Computed values

Formula	Symmetry	Case	Method	Site-projected net spin of p character (PAW sphere) [electrons]
monoclinic hafnium oxide	P2_1/c	N–Y complex (N_O–Y_Hf), charge +3, spin 1/2, on the O site with 3 Hf at a mean 2.08 Å, about C1 symmetry, nucleus: O with 1 N at 1.34 Å, 2 Hf at 2.20 to 2.49 Å and 1 Y at 2.30 Å, 1.34 Å from the atom with the most spin	HSE06	0.121